Simulation summary

Q: What does r²SCAN give for CuP3O9 [Cc]?
A: The d_NN(P–O) is 1.49 angstrom and the d_NN(Cu–O) is 1.94 angstrom.

Task: estimate the r2SCAN+rVV10 result for Tl4SrCl6 [R-3c].
Answer: d_NN(Sr–Cl) 2.85 angstrom and d_NN(Tl–Cl) 3.18 angstrom

Q: What does r²SCAN give for RbNaRu2O8 [P2/c]?
A: The d_NN(Ru–O) is 1.72 angstrom, the d_NN(Na–O) is 2.40 angstrom and the d_NN(Rb–O) is 2.83 angstrom.

Task: estimate the r2SCAN+U result for monoclinic CaMo2O2(PO4)2 [C2/c].
Answer: d_NN(P–O) 1.53 angstrom, d_NN(Mo–O) 1.80 angstrom and d_NN(Ca–O) 2.44 angstrom